Compound & Symmetry & System & Functional & Near-Fermi-level density of states (DOS, window half-width ≈ 0.4 eV) [states/eV per atom] \\
\hline
MgSc6Ir5 & C2/m, No. 12 & Mn on the Ir site (Mn_Ir) (site 1 of 3), 1 out of 10 & DFT (PBEsol) & 0.554 \\
ScCu2Al3 & P6/mmm, No. 191 & Hf on the Sc site (Hf_Sc), 11.1% Hf substitution & DFT (PBEsol) & 0.319 \\